Simulation summary

reidite (ZrSiO4) (I41/a), -2% biaxial strain in the (100) plane | PBEsol | reciprocal of the direction-averaged inverse hole effective mass 1.290 mₑ | strain energy 10.60 meV per atom | average of the two in-plane principal stresses (tension taken as positive) -8.552 GPa
ZnSnO2 (P4mm) | vdW-DF-cx | reciprocal of the direction-averaged inverse hole effective mass 0.746 mₑ
ordered GeS<sub>0.75</sub>Se<sub>1.25</sub> (C2) | optB88-vdW | reciprocal of the direction-averaged inverse hole effective mass 1.563 mₑ
Al<sub>2</sub>InPAs<sub>2</sub> (I-4m2) | PBEsol | reciprocal of the direction-averaged inverse hole effective mass 0.201 mₑ